DFT results

Compound, Space group, Case, Theory, Result, experiment
molybdomenite (lead selenite), -, "isolated sheet, 1 monolayer", rev-vdW-DF2, calculated band gap 3.62 eV, bulk PbSeO3 (P21/m): band gap = 3.17 eV
Mg₅Ge (magnesium germanide), R32, "neutral Mg vacancy (V_Mg) (next to 2 Ge and 10 Mg), 24-site supercell", GGA-PBE, mean outward NN displacement Δr around the defect -0.048 Å; displacement d_max of the most displaced host atom 0.147 Å, -